First-principles data

Within r2SCAN+D3(BJ), BiSF [Pnma, No. 62] is found to have an average volume per atom of 18.6 A^3/atom.
Within DFT-PBEsol, Hf2Ir2Zn [P4/mbm, No. 127] is found to have an average volume per atom of 17.6 A^3/atom.
Within MACE-MPA-0 (machine-learned potential), Ti2V2C3 [R3m, No. 160] (at a pressure of 12 GPa) is found to have an average volume per atom of 10.2 A^3/atom.
Rh7Au2 [P-31m, No. 162] was studied in DFT-PBEsol, where its average volume per atom equals 14.3 A^3/atom.